We ran r²SCAN+U on Sr3Fe2O6 (space group R-3c) and found that its c-axis electron effective mass is 0.73 m₀.

When BiHfSbO6 (space group P-31c) is calculated with r2SCAN, the effective mass of conduction electrons within the a–b plane is 0.41 m₀ and the c-axis electron effective mass is 0.75 m₀.

When triclinic Ca4HfN4 (space group P-1) is calculated with r2SCAN, the electron m* at 9° relative to [1−10] is 0.38 m₀, the electron m* at 14° relative to [111] is 0.43 m₀ and the electron m* at 11° relative to [11−1] is 0.58 m₀.

We ran r2SCAN on triclinic Au2CuPS4 (space group P1) and found that its electron effective mass at 14° from the c axis is 0.30 m₀, its electron m* at 6° relative to [111] is 0.35 m₀ and its electron m* at 9° relative to [1−10] is 0.86 m₀.

We ran r²SCAN+rVV10 on orthorhombic ordered Rb0.5Na0.5CuI2 (space group I222) and found that its electron effective mass along the a axis is 0.86 m₀, its c-axis electron effective mass is 1.1 m₀ and its effective mass of electrons along the crystallographic b axis is 2.0 m₀.

When trigonal Br6CsHfNa (space group P-31c) is calculated with r²SCAN+rVV10, the effective mass of conduction electrons within the a–b plane is 4.5 m₀ and the c-axis electron effective mass is 11 m₀.

We ran r²SCAN+U on triclinic MgNb4O12V (space group P1) and found that its electron m* at 10° relative to [1−10] is 1.6 m₀, its electron effective mass me* at 12° from the (001) normal is 2.7 m₀ and its electron m* at 7° relative to [110] is 6.3 m₀.

When monoclinic C16H12CoN6S2 (space group C2/c) is calculated with r²SCAN+rVV10, the c-axis electron effective mass is 13 m₀.

We ran r²SCAN+U on CaCo(AsO4)F (space group C2/c) and found that its electron m* at 3° relative to [10−1] is 0.46 m₀, its effective mass of electrons along the crystallographic b axis is 0.48 m₀ and its electron m* at 7° relative to [101] is 0.53 m₀.

When triclinic C12H13NO8 (space group P-1) is calculated with r²SCAN+rVV10, the electron effective mass at 11° from the c axis is 2.4 m₀ and the effective mass mn* for electrons 19° away from the a axis is 18 m₀.

We ran r²SCAN+rVV10 on triclinic C22H8F14N2O4 (space group P-1) and found that its effective mass mn* for electrons 3° away from the a axis is 1.5 m₀ and its effective mass of electrons along the crystallographic b axis is 7.1 m₀.

We ran r²SCAN+U on rhombohedral Ag3CrF6 (space group R-3c) and found that its effective mass of conduction electrons within the a–b plane is 0.54 m₀ and its c-axis electron effective mass is 0.57 m₀.

We ran r²SCAN+U on MgFe2Cr3O8 (space group Cm) and found that its effective mass of electrons along the crystallographic b axis is 21 m₀ and its electron effective mass along the a axis is 33 m₀.

We ran r²SCAN+U on CoIn2SnO6 (space group R3) and found that its effective mass of conduction electrons within the a–b plane is 0.23 m₀ and its c-axis electron effective mass is 0.25 m₀.

When rhombohedral Cl6RbTl2Tm (space group R-3) is calculated with r²SCAN+rVV10, the effective mass of conduction electrons within the a–b plane is 1.1 m₀ and the c-axis electron effective mass is 0.73 m₀.

We ran r²SCAN+rVV10 on trigonal Br9Cs3NpTl2 (space group P-3m1) and found that its effective mass of conduction electrons within the a–b plane is 12 m₀ and its c-axis electron effective mass is 29 m₀.